Computed values

At the DFT (r2SCAN) level, Fe4CoIr (space group C2/m, No. 12) shows a states at the Fermi level per eV per atom of its element (Fe 3d) of 0.46, a states at the Fermi level per eV per atom of its element (Co 3d) of 0.20 and a states at the Fermi level per eV per atom of its element (Ir 5d) of 0.28.

At the DFT (r2SCAN) level, TmIr2 (space group Fd-3m, No. 227) shows a nearest neighbours (Ir–Ir) of 2.64 Å and a nearest neighbours (Tm–Ir) of 3.10 Å.

At the DFT (r2SCAN) level, Zr2CoRhAs2 (space group Pm, No. 6) shows an electron mass (along a) of 1.5 m_e, an electron mass (along b) of 2.4 m_e and an electron mass (normal to the ab plane) of 23 m_e.

According to r2SCAN+rVV10, Y2MgSb4 (space group P-4m2) has a field gradient Vzz (Y) of 4.07 ×10²¹ V/m², a field gradient's asymmetry (Y) of 0.39, a field gradient Vzz (Mg) of -0.63 ×10²¹ V/m², a field gradient's asymmetry (Mg) of 0.00, a quadrupole coupling size (Mg) of 3.05 MHz and a highest NQR line (Mg) of 0.914 MHz.

According to DFT (r2SCAN), HfOsP (space group P-62m) has a states at the Fermi level per eV per atom of its element (Hf 5d) of 0.76, a states at the Fermi level per eV per atom of its element (Os 5d) of 0.72 and a states at the Fermi level per eV per atom of its element (P 3p) of 0.18.

At the DFT (r2SCAN) level, Au3GeSb2 (space group I4/mmm, No. 139) shows an interband ε2 (3 eV) of 7.4 and an interband ε2 (5 eV) of 3.6.

According to DFT (r2SCAN), RbLi6NbO6 (space group R-3m, No. 166) has a formation energy of -2.32 eV/atom.

According to DFT (r2SCAN), InPS4 (space group I-4, No. 82) has an elastic constant (C16) of 1.5 GPa.

According to DFT (r2SCAN), ThRh3 (space group Pm-3m) has a mean interband ε2 from 800 to 2500 nm of 37.

At the r2SCAN+rVV10 level, Cs3Tb2DyTe6 (space group C2/m, No. 12) shows a mean electron effective mass of 0.45 m_e.

At the DFT (r2SCAN) level, IrPd2Zn3 (space group P4/mmm, No. 123) shows an elastic constant (C11) of 221 GPa, an elastic constant (C12) of 176 GPa, an elastic constant (C13) of 148 GPa, an elastic constant (C33) of 246 GPa, an elastic constant (C44) of 95.1 GPa and an elastic constant (C66) of 106 GPa.

According to r2SCAN+rVV10, Cs6GaBi3 (space group P21/m, No. 11) has a volume of 45.5 Å³/atom.

According to DFT (r2SCAN), MgPd2Zn3 (space group C2/c, No. 15) has a calculated band gap of 0.00 eV.

According to r2SCAN with spin–orbit coupling, C2H10As2N2O4 (space group C2/c, No. 15) has a r2SCAN gap with the coupling of 3.94 eV.

According to DFT (r2SCAN), Hf2ZnC (space group R3m, No. 160) has an interband ε2 (0.5 eV) of 58, an interband ε2 (0.75 eV) of 32, an interband ε2 (1 eV) of 24, an interband ε2 (1.25 eV) of 34, an interband ε2 (1.5 eV) of 20 and an interband ε2 (2 eV) of 12.

According to DFT (r2SCAN), LaFeNi3Cu (space group P-6m2) has a field gradient Vzz (Ni) of -2.41 ×10²¹ V/m², a field gradient's asymmetry (Ni) of 0.35, a quadrupole coupling size (Ni) of 9.46 MHz, a highest NQR line (Ni) of 4.82 MHz, a field gradient Vzz (Cu) of -4.54 ×10²¹ V/m² and a field gradient's asymmetry (Cu) of 0.00.

At the r2SCAN+rVV10 level, Te2Br (ditellurium bromide) (space group Pnma, No. 62) shows a gap slope with pressure of -168 meV/GPa, a calculated gap slope with log volume of 3.34 eV, a calculated least direct gap slope with log volume of 3.29 eV and a hydrostatic bulk modulus of 19.9 GPa.

At the hybrid DFT (HSE06) level, Ag2Al2Te3S (space group C2, No. 5) shows a calculated least direct gap of 2.16 eV, a calculated band gap with spin-orbit coupling of 2.03 eV and a calculated least direct gap with spin-orbit coupling of 2.03 eV.

According to r2SCAN+rVV10, Y4Bi2TeSe (space group P2/m) has an elastic constant (C44) of 57.5 GPa, an elastic constant (C55) of 57.2 GPa, an elastic constant (C66) of 41.3 GPa, an elastic constant (C15) of -23.6 GPa, an elastic constant (C25) of 23.1 GPa and an elastic constant (C35) of 0.4 GPa.

At the DFT (r2SCAN) level, La4AgCu6S10 (space group P-1, No. 2) shows a mean Bader basin volume (Ag) of 17.8 Å³, a mean Bader basin volume (La) of 20.5 Å³, a mean Bader basin volume (Cu) of 12.6 Å³ and a mean Bader basin volume (S) of 23.7 Å³.

According to DFT (r2SCAN), TiTaP2 (space group P-3m1, No. 164) has a states at the Fermi level of 0.67 per eV per atom.

According to DFT (r2SCAN), 193Ir Mössbauer spectroscopy of Y2RhIr3Si4 (space group P-4m2, No. 115) has a mean isomer shift against Ir metal of -0.04 mm/s.

At the DFT (r2SCAN) level, Mg4Pd2Zn (space group P4/mmm) shows a unscreened plasma energy of free electrons of 6.96 eV, a least unscreened plasma energy over polarisations of 6.65 eV, a lowest plasmon of 11.06 eV, a plasmonic quality −ε1/ε2 at 633 nm of 1.8, a sunlight absorbed by an opaque piece of 19 % and a daylight through a 10 nm film of 34 %.

At the r2SCAN+U+rVV10 level, K3AgMn2Cl8 (space group P-3m1, No. 164) shows an electrons per atom (filled shells, Cl 3p) of 5.7 and a band centre from the valence band top (filled shells, Cl 3p) of -2.64 eV.